- ordered Sc₀.₇₅Al₀.₂₅N (Cmmm, No. 65), -0.5% isotropic strain within the (001) plane: M05-2X calculated band gap E_g 4.13 eV